Computed values

crystal & space group & case & theory & ¹⁴N isotropic hyperfine coupling constant [MHz] & ¹⁴N anisotropic hyperfine constant b (A∥ = a + 2b) [MHz] & quadrupolar coupling constant CQ for nitrogen-14 [MHz] & N↑ − N↓ in the atom's Voronoi cell [electrons] \\
\hline
wurtzite AlN & P63mc & Mg on Al's site next to Ti on Al's site, charge -1, spin 1/2, about Cs symmetry, nucleus: N with 3 Al at 1.87 Å and 1 Ti at 2.09 Å, 2.09 Å from the atom with the most spin & DD-PBE0 on HSE06 geometries & -3.02 & 1.20 & 0.29 & 0.029 \\